Within LC-ωPBE-D3(BJ)/SMD//B3LYP-D4, Al–N bond cleavage in Al(OH)₂(H₂O)-NH₂ (a cluster model of AlN) by HBr in aqueous solution (with 3 extra waters treated explicitly, 1 mol L⁻¹ preassembled etchant, metal first coordinates the incoming group) (remark: this method missed its lab check; the change with temperature is unreliable; the metal has fewer neighbors than in many solids, so may react far more easily than its film; the metal may hold too few waters; ωB97M-V's barriers on metals are below measured ones) is found to have a log10 of the reaction rate per bond in 1/s from the Eyring equation at 80 °C with the preassociated etchant complex at 1 M of 4.9. Within DLPNO-CCSD(T)/CBS//B3LYP-D4 plus ωB97M-V/SMD solvation, the ZrF₃-NH₂ + H2O reaction (aq, Zr–N cleavage, cluster model of oxidized Zr nitride surface) (microsolvated by 3 additional waters, hydrolysis in pure water) (remark: this method missed its lab check; the change with temperature is unreliable; the metal has fewer neighbors than in many solids, so may react far more easily than its film; the metal may hold too few waters; ωB97M-V's barriers on metals are below measured ones) is found to have a common logarithm of the transition-state theory (TST) rate per bond per second in pure water at 80 °C of 5.7 and a common logarithm of the transition-state theory (TST) rate per bond per second in pure water at 160 °C of 6.9. Within r2SCAN-D4/SMD//B3LYP-D4, the aqueous cleavage of the Ge-Ge bond of Ge(GeH3)2(OH)-GeH3 (a cluster model of germanium) by water (helped by NH3) (3 further explicit waters, etchant at 1 mol/L, associative path) (remark: this method missed its lab check; the change with temperature is unreliable; ωB97M-V's barriers for Ge and SiGe are far above those from measured etch rates) is found to have a common logarithm of the transition-state theory (TST) rate per bond per second in 1 molar etchant at 80 °C of -2.8. the aqueous cleavage of the Si-Si bond of Si(SiH3)(OH)2-SiH3 (a cluster model of silicon) by HF2⁻ (no further explicit waters, etchant at 1 mol/L, associative path) was studied in r2SCAN-D4/SMD//B3LYP-D4 (remark: this method missed its lab check; the change with temperature is unreliable; with so few waters the barrier may be far off), where its common logarithm of the transition-state theory (TST) rate per bond per second in 1 molar etchant at 80 °C equals 6.3. Within r2SCAN-D4/SMD//B3LYP-D4, In–N bond cleavage in InF₂(H₂O)-NHIn(OH)₂(H₂O) (a cluster model of InN) by OH⁻ in aqueous solution (extra explicit H2O: 3, etchant: 1 mol/L, reaction type: hydrolysis) (remark: this method missed its lab check; the change with temperature is unreliable; the metal has fewer neighbors than in many solids, so may react far more easily than its film; the metal may hold too few waters; ωB97M-V's barriers on metals are below measured ones; forms with a further bridge, which can be much lower, were left out) is found to have a common logarithm of the transition-state theory (TST) rate per bond per second in 1 molar etchant at 80 °C of 4.1. Within r2SCAN-D4/SMD//B3LYP-D4, the aqueous cleavage of the Si-N bond of SiF3-NHCH3 (a cluster model of SiCN) by OH⁻ (3 further explicit waters, etchant at 1 mol/L, associative path) (remark: this method missed its lab check; the change with temperature is unreliable; ωB97M-V's Si-N barriers are far below those from measured etch rates) is found to have a common logarithm of the transition-state theory (TST) rate per bond per second in 1 molar etchant at 80 °C of 6.4. the aqueous cleavage of the Si-O bond of Si(OSi(OH)3)2F-OSi(OH)3 (a cluster model of SiO2) by OH⁻ (3 further explicit waters, etchant at 1 mol/L, associative path) was studied in PBE0-D3(BJ)/SMD//B3LYP-D4 (remark: this method missed its lab check; rough, as its top isn't a saddle), where its common logarithm of the transition-state theory (TST) rate per bond per second in 1 molar etchant at 25 °C equals 1.5. Within LC-ωPBE-D3(BJ)/SMD//B3LYP-D4, Al–N bond cleavage in Al(OH)₂(H₂O)-NHAl(OH)₂(H₂O) (a cluster model of AlN) by HBr in aqueous solution (with 3 extra waters treated explicitly, 1 mol L⁻¹ preassembled etchant, metal first coordinates the incoming group) (remark: this method missed its lab check; the change with temperature is unreliable; the metal has fewer neighbors than in many solids, so may react far more easily than its film; the metal may hold too few waters; ωB97M-V's barriers on metals are below measured ones; forms with a further bridge, which can be much lower, were left out) is found to have a log10 of the reaction rate per bond in 1/s from the Eyring equation at 80 °C with the preassociated etchant complex at 1 M of 1.1. Within LC-ωPBE-D3(BJ)/SMD//B3LYP-D4, the aqueous cleavage of the Si-P bond of SiF3-PH2 (a cluster model of phosphorus-doped silicon) by OH⁻ (3 further explicit waters, etchant at 1 mol/L, associative path) (remark: this method missed its lab check; the change with temperature is unreliable) is found to have a common logarithm of the transition-state theory (TST) rate per bond per second in 1 molar etchant at 80 °C of 2.7. Within LC-ωPBE-D3(BJ)/SMD//B3LYP-D4, the HF/H₃O⁺ etching step that cleaves the Si-H bond of Si(OH)₃-H in aqueous solution (1 M pre-complexed etchant, +3 explicit H2O, associative route) (remark: this method missed its lab check; the change with temperature is unreliable) is found to have a log10 of the reaction rate per bond in 1/s from the Eyring equation at 80 °C with the preassociated etchant complex at 1 M of -0.2. the wet-etch step in which OH⁻(aq) breaks the Si-Si bond of Si(OH)₃-Si(SiH₃)₂GeH₃ (cluster model of SiGe) (explicit solvation by 3 further H2O, 1 mol dm⁻³ etchant, by an associative mechanism) was studied in ωB97M-V/C-PCM//B3LYP-D4 (remark: this method missed its lab check; the change with temperature is unreliable), where its common logarithm of the transition-state theory (TST) rate per bond per second in 1 molar etchant at 80 °C equals 5.2. the scission of the Si-N bond of Si(OH)₃-NH₂ (a Si3N4 model cluster) by HF₂⁻ in aqueous solution (explicit solvation by 6 further H2O, 1 mol dm⁻³ etchant, by an associative mechanism) was studied in r2SCAN-D4/SMD//B3LYP-D4 (remark: this method missed its lab check; the change with temperature is unreliable; ωB97M-V's Si-N barriers are far below those from measured etch rates), where its common logarithm of the transition-state theory (TST) rate per bond per second in 1 molar etchant at 80 °C equals 8.9. Within LC-ωPBE-D3(BJ)/SMD//B3LYP-D4, the aqueous cleavage of the Sn-O bond of Sn(CH3)(OH)2-OSn(OH)2CH3 (a cluster model of a tin-oxo resist) by acetic acid (microsolvated by 3 extra waters, 1 mol/L etchant, metal binds the entering ligand first) (remark: this method missed its lab check; the change with temperature is unreliable; rough, as its top isn't a saddle; the metal has fewer neighbors than in many solids, so may react far more easily than its film; the metal may hold too few waters; ωB97M-V's barriers on metals are below measured ones; forms with a further bridge, which can be much lower, were left out) is found to have a common logarithm of the transition-state theory (TST) rate per bond per second in 1 molar etchant at 80 °C of 7.7. Al–N bond cleavage in AlF₂(H₂O)-NHAl(OH)₂(H₂O) (a cluster model of AlN) by HF₂⁻ in aqueous solution (microsolvated by 3 extra waters, 1 mol/L etchant, metal binds the entering ligand first) was studied in r2SCAN-D4/SMD//B3LYP-D4 (remark: this method missed its lab check; the change with temperature is unreliable; the metal has fewer neighbors than in many solids, so may react far more easily than its film; the metal may hold too few waters; ωB97M-V's barriers on metals are below measured ones; forms with a further bridge, which can be much lower, were left out), where its common logarithm of the transition-state theory (TST) rate per bond per second in 1 molar etchant at 80 °C equals 7.8. the aqueous reaction Si(NHSiH₃)₂(NH₂)-NHSiH₃ + F⁻ + NH₄⁺ (Si–N cleavage, silicon nitride cluster model) (1 M pre-complexed etchant, +3 explicit H2O, associative route) was studied in LC-ωPBE-D3(BJ)/SMD//B3LYP-D4 (remark: this method missed its lab check; the change with temperature is unreliable; probably overstates the barrier, as another protonated group would leave first; ωB97M-V's Si-N barriers are far below those from measured etch rates), where its log10 of the reaction rate per bond in 1/s from the Eyring equation at 80 °C with the preassociated etchant complex at 1 M equals 3.9. Within DLPNO-CCSD(T)/CBS//B3LYP-D4 plus ωB97M-V/SMD solvation, the oxidation of the Si–H bond in SiH₂(OH)-H by peracetic acid in aqueous solution (stepwise oxidative pathway, 1 M etchant, 3 added explicit waters) (remark: this method missed its lab check; the change with temperature is unreliable) is found to have a common logarithm of the transition-state theory (TST) rate per bond per second in 1 molar etchant at 80 °C of -2.2.